Y₆BSe₃S₂ (space group C2/m), (010) facet, 5.9 Å slab / rev-vdW-DF2 / calculated electronic band gap 0.00 eV
calcium magnesium selenide CaMg₅Se₆ (space group C2/m) / HISS+SOC / calculated electronic band gap 3.38 eV
Hg₆AsP₃Cl₄ (space group P1) / GW (G₀W₀@r²SCAN) / calculated electronic band gap 1.98 eV
Zr5Mo (space group P4/mmm) / v2-sregTM / calculated electronic band gap 0.00 eV
ilmenite-type zinc metasilicate (space group R3̄), (112̄0) facet, 7.1 Å slab / DFT (r2SCAN) / calculated electronic band gap 3.55 eV
Fe₆CoPt₂Ni intermetallic (space group P4mm), (110) facet, 5.8 Å slab / hybrid DFT (HSE06) / calculated electronic band gap 0.00 eV
Hf₄GaGeC₂ (space group P6̄m2), (112̄0) facet, 8.2 Å slab / DFT-PBEsol / calculated electronic band gap 0.00 eV
cobalt rhenium oxide CoRe₂O₈ (space group P3̄m1), two-dimensional crystal, 2 ML / DFT (LDA) / calculated electronic band gap 0.00 eV
Ca₃Pd₄Sn₂ intermetallic (space group C2/m) / HISS / calculated electronic band gap 0.00 eV
LaCuNiGe2 (space group P4/nmm) / r²SCAN+rVV10 / calculated electronic band gap 0.00 eV
Ru2NiCu (space group P4/mmm), (110) surface, 5.4 Å film / hybrid DFT (HSE06) / calculated electronic band gap 0.00 eV
zinc-blende InP (space group F-43m), (110) surface, 14.5 Å film / HSE12s / calculated electronic band gap 1.74 eV [observed: bulk InP (F-43m): band gap 1.41 eV (direct)]
TlGeF2Br (space group P21/m), sheet, 1 layer / TM (remark: doubtful: the cell may not be fully relaxed) / calculated electronic band gap 2.97 eV
lead palladium oxide Pb₃PdO₄ (space group I4/mmm) / PBEsol+DMFT / calculated electronic band gap 0.81 eV
ordered Cs₀.₇₅Na₀.₂₅Te (space group Immm), (100) facet, 8.6 Å slab / DFT (r2SCAN) / calculated electronic band gap 0.00 eV
YScAgCu intermetallic (space group P4mm), (110) facet, 4.8 Å slab / hybrid DFT (HSE06) / calculated electronic band gap 0.00 eV
SrPdZnGa₂ intermetallic (space group I4̄m2), (100) facet, 4.4 Å slab / hybrid DFT (HSE06) / calculated electronic band gap 0.00 eV
LaSc₂Ga₄ intermetallic (space group Immm), (100) facet, 8.1 Å slab / hybrid DFT (HSE06) / calculated electronic band gap 0.00 eV
Sr₂CuP₂O₈ (space group C2/m), (001) facet, 12.6 Å slab / HISS (remark: not the ground state) / calculated electronic band gap 4.75 eV
Mg₃Cd₂BeS₃Te₃ (space group Cm) / PBEsol+D3(BJ) / calculated electronic band gap 1.34 eV
cobalt silicide Co₃Si (space group I4/mcm), (101) facet, 8.0 Å slab / hybrid DFT (HSE06) / calculated electronic band gap 0.00 eV [observed: bulk Co3Si (phase not stated): band gap 0 eV (metallic, no gap)]
lanthanum gallium silicide La₂GaSi₅ (space group Amm2) / HSE12s / calculated electronic band gap 0.00 eV
ScPtAg intermetallic (space group P4/nmm) / DFT (LDA) / calculated electronic band gap 0.00 eV
Hf₃S₂SeTe₃ (space group R3), two-dimensional crystal, layer count 1 / r²SCAN+D3(BJ) / calculated electronic band gap 0.24 eV
ordered Hf₃.₅Ti₀.₅Mo₃ (space group Pm) / HISS / calculated electronic band gap 0.00 eV
TaMn2Si (space group Fm-3m) / hybrid DFT (HSE06) / calculated electronic band gap 0.00 eV
Mg3Ga, (111) film, about 12 Å thick, with Al for the outermost Ga / HISS / calculated electronic band gap 0.00 eV
yttrium scandium nitride YSc₂N (space group R3̄m) / DFT-PBEsol / calculated electronic band gap 0.00 eV
Ba₂PtCuZn₆ intermetallic (space group R3̄m), (112̄0) facet, 9.9 Å slab / DFT (r2SCAN) / calculated electronic band gap 0.00 eV
titanium cobalt sulfide Ti₆CoS₂ (space group P6̄2m), (101̄0) facet, 5.8 Å slab / hybrid DFT (HSE06) / calculated electronic band gap 0.00 eV
IrCo₄Al₅ intermetallic (space group P4/mmm), (110) facet, 4.1 Å slab / DFT (r2SCAN) / calculated electronic band gap 0.00 eV
ordered Cd₀.₅Hg₀.₅S (space group P4̄m2), (100) facet, 14.5 Å slab / hybrid DFT (HSE06) / calculated electronic band gap 1.62 eV